First-principles data

r²SCAN gives interstitial Au in zinc-blende GeSi [F-43m] a net atomic charge of Au from Bader analysis, defect charge state +1 of -0.72 e and a net atomic charge of Au from Bader analysis, defect charge state 0 of -0.76 e.
r²SCAN predicts that Au at an interstitial site in rhombohedral GaInO₄Zn [R3m, no. 160] has a net atomic charge of Au from Bader analysis, defect charge state +1 of 0.35 e.
r²SCAN gives an Au dopant on a Hf site in baddeleyite-type HfO₂ a net atomic charge of Au from Bader analysis, defect charge state +1 of 1.70 e, a net atomic charge of Au from Bader analysis, defect charge state -1 of 1.23 e, a net atomic charge of Au from Bader analysis, defect charge state -2 of 0.92 e and a net atomic charge of Au from Bader analysis, defect charge state -3 of 0.40 e.
r²SCAN predicts that an Au dopant on a Zr site in orthorhombic ordered Hf₀.₅Zr₀.₅O₂ [Cmmm, no. 65] has a net atomic charge of Au from Bader analysis, defect charge state +1 of 1.77 e, a net atomic charge of Au from Bader analysis, defect charge state 0 of 1.53 e, a net atomic charge of Au from Bader analysis, defect charge state -1 of 1.29 e, a net atomic charge of Au from Bader analysis, defect charge state -2 of 0.99 e and a net atomic charge of Au from Bader analysis, defect charge state -3 of 0.44 e.
r²SCAN gives an Au substitutional in cubic diamond (C) (remark: this charge state isn't settled) a net atomic charge of Au from Bader analysis, defect charge state +1 of 0.52 e and a net atomic charge of Au from Bader analysis, defect charge state 0 of 0.43 e.
r²SCAN predicts that an Au dopant on a Zr site in polar orthorhombic O₂Zr has a net atomic charge of Au from Bader analysis, defect charge state +1 of 1.68 e, a net atomic charge of Au from Bader analysis, defect charge state 0 of 1.42 e, a net atomic charge of Au from Bader analysis, defect charge state -1 of 1.23 e, a net atomic charge of Au from Bader analysis, defect charge state -2 of 0.93 e and a net atomic charge of Au from Bader analysis, defect charge state -3 of 0.46 e.
r²SCAN gives Au at an interstitial site in Ge (remark: the guest may have taken a host atom's site) a net atomic charge of Au from Bader analysis, defect charge state -1 of -0.73 e.
r²SCAN gives Au at an interstitial site in Si (remark: may be far off, from a poor partition) a net atomic charge of Au from Bader analysis, defect charge state +1 of -0.99 e and a net atomic charge of Au from Bader analysis, defect charge state 0 of -0.92 e.
r²SCAN predicts that an Au dopant on a Si site in α-N₄Si₃ (on the 6c site with 4 N neighbours at a mean 1.74 Å) has a net atomic charge of Au from Bader analysis, defect charge state +2 of 1.17 e, a net atomic charge of Au from Bader analysis, defect charge state 0 of 0.98 e, a net atomic charge of Au from Bader analysis, defect charge state -2 of 0.55 e and a net atomic charge of Au from Bader analysis, defect charge state -3 of 0.25 e.
r²SCAN predicts that an Au dopant on a Sn site in cassiterite (O₂Sn) has a net atomic charge of Au from Bader analysis, defect charge state +1 of 1.80 e.
r2SCAN+rVV10 predicts that an Au dopant on a W site in 2H-S₂W [P6₃/mmc, no. 194] has a net atomic charge of Au from Bader analysis, defect charge state +1 of 0.29 e, a net atomic charge of Au from Bader analysis, defect charge state 0 of 0.30 e and a net atomic charge of Au from Bader analysis, defect charge state -1 of 0.15 e.